Simulation summary

## LiSm2OsO6 (P21/c)
r2SCAN meta-GGA results
ρ: 8.33 g/cm³
energy relative to the most stable decomposition products: -25 meV per atom

## orthorhombic N4 Ti2 Zr1 (Cmcm)
r2SCAN meta-GGA results
volume: 10.4 Å³ per atom

## tetragonal As2 Ge1 Mg1 (I-42d), temperature: 300, mass of: Mg, mass: 112.4
Boltzmann equation in r2SCAN, with Mg's mass set to 112.4 results
orientation-averaged phonon thermal conductivity at 300 K from the Boltzmann transport equation using r²SCAN and a modified mass for one element: 10.30 W m⁻¹ K⁻¹
lattice thermal conductivity along the most conductive direction at 300 K (BTE, r2SCAN, atomic mass of one element changed): 10.44 W m⁻¹ K⁻¹
smallest principal component of the lattice thermal conductivity tensor at 300 K from the Boltzmann transport equation with r²SCAN and a modified mass for one element: 10.23 W m⁻¹ K⁻¹
r2SCAN-BTE phonon thermal conductivity anisotropy factor (highest/lowest direction) at 300 K after changing the atomic mass of one element: 1.02
mean phonon thermal conductivity of the isotopically pure crystal at 300 K from the Boltzmann transport equation in r2SCAN, with the mass of one element altered: 10.67 W m⁻¹ K⁻¹
mean fractional linewidth ⟨Γ/ω⟩ at T = 300 K from the phonon BTE (r2SCAN, one element assigned a different mass): 0.81 %

## RbAg3Al2 (Cmcm)
r2SCAN meta-GGA results
volume: 23.0 Å³ per atom

## 8H-SiC
Boltzmann equation in the hybrid HSE06 results
κ_C/(κ_P + κ_C) at 300 K (phonon BTE, HSE06): 0.26 %
HSE06 Boltzmann-transport lattice thermal conductivity anisotropy (highest/lowest direction) at 300 K: 1.51
lowest principal lattice thermal conductivity (LTC) at 300 K from an HSE06 phonon BTE calculation: 286.96 W m⁻¹ K⁻¹
mean frequency-normalised phonon linewidth at 300 K from HSE06 Boltzmann transport: 0.12 %
average lattice thermal conductivity at 300 K (HSE06): 384.31 W m⁻¹ K⁻¹
measured: SiC (phase not stated): thermal conductivity 4.9 W/(cm K) (300 K)

## InSbTe3 (R3m)
HSE06 hybrid DFT results
theoretical band gap E_g: 0.30 eV

## tetragonal Hf3 O8 Ti1 (I-42m)
the RPA on the rivals' mixture (on r2SCAN's orbitals) results
E_RPA(compound) − E_RPA(competing phases): 38 meV per atom

## orthorhombic Se3 Tb2 (Pnma)
HSE06 hybrid DFT results
maximum directional lattice thermal conductivity κ_lat at T = 300 K (BTE with HSE06 force constants): 2.80 W m⁻¹ K⁻¹

## hexagonal Ba3 N3 Os1 (P6_3/m)
r2SCAN meta-GGA results
formation energy from the elements: -0.70 eV/atom

## Cu2CdGeSe3S (Cm)
r2SCAN meta-GGA results
ρ: 5.43 g/cm³
energy relative to the most stable decomposition products: 9 meV per atom
crystal binding energy relative to isolated atoms: 3.35 eV/atom

## orthorhombic Cs2 Te3 (Pnma)
HSEsol results
net magnetization: 0.00 μ_B/atom

## monoclinic Ru2 Y5 (C2/c)
r2SCAN meta-GGA results
ρ: 5.88 g/cm³
energy relative to the most stable decomposition products: -6 meV per atom
crystal binding energy relative to isolated atoms: 5.07 eV/atom
N(E_F): 0.78 per eV per atom